Pb2TiO4 (space group Pnma)
functional: hybrid DFT (HSE06)
calculated energy gap: 3.5 eV

ScZrRh6 (space group P63/mmc)
functional: DFT (r2SCAN)
calculated energy gap: 0.0 eV

AuInTe2 (space group Pccm)
functional: hybrid DFT (HSE06)
calculated energy gap: 1.0 eV

Bi2In3S7 (space group Cmc21)
functional: hybrid DFT (HSE06)
calculated energy gap: 0.0 eV

ordered Mg0.25Hg0.5Cd0.25Te (space group I-42m)
functional: GW (G0W0@r2SCAN)
calculated energy gap: 1.3 eV

BiInS2 (space group P21/m)
functional: hybrid DFT (HSE06)
calculated energy gap: 0.2 eV

FeNi3 (space group P-6m2)
functional: DFT (r2SCAN)
calculated energy gap: 0.0 eV

Na2UF6 (space group P-3)
functional: hybrid DFT (HSE06)
calculated energy gap: 3.7 eV

BiPaMoO6 (space group P-31c)
functional: hybrid DFT (HSE06)
calculated energy gap: 1.6 eV

CsCeCdS3 (space group Cmcm)
functional: hybrid DFT (HSE06)
calculated energy gap: 3.5 eV

Sc3SnS6 (space group R-3)
functional: hybrid DFT (HSE06)
calculated energy gap: 0.8 eV

Na2Cu2NpSe4 (space group C2/m)
functional: hybrid DFT (HSE06)
calculated energy gap: 1.2 eV